Computed values

Crystal	Theory	Remark	Result
Ca4Al6O13(100)/TiO2(100) [P4_2/mnm] interface	r²SCAN+rVV10	-	interface separation energy 1.01 J/m²; minimum distance across the interface d_min 1.73 Å; interfacial dipole energy -1.09 eV
TaMoN(001)/Cu3Au(100) interface	r²SCAN+rVV10	-	interface separation energy 2.08 J/m²; minimum distance across the interface d_min 2.13 Å; V_CPD -1.83 eV
Au(111)/Sr3P2O8(01-15) interface, coincidence cell 2	r²SCAN+rVV10	this method failed a lab check: work of separation	interface separation energy 0.715 J/m²
Fm-3m TiN(100) on P63/mmc Lu(0001), fit 2	r²SCAN+rVV10	-	interface separation energy 2.76 J/m²; minimum distance across the interface d_min 2.28 Å; V_CPD -0.704 eV
Hf(0001)/Ni3Ge(111) interface	r²SCAN+rVV10	-	interface separation energy 4.58 J/m²; minimum distance across the interface d_min 2.49 Å; V_CPD -0.539 eV
TiGe2(010)/FeP2(001) interface, coincidence cell 4	r²SCAN+rVV10	this method failed a lab check: work of separation	interface separation energy 2.53 J/m²
CoAl(110)/fcc Co(110) interface	r²SCAN+rVV10	-	interface separation energy 4.25 J/m²; minimum distance across the interface d_min 2.29 Å; V_CPD 0.378 eV
Immm Nb3B4(001) on P63/mcm Y5Ge3(10-10)	r²SCAN+rVV10	-	interface separation energy 3.21 J/m²; minimum distance across the interface d_min 2.36 Å; V_CPD 0.864 eV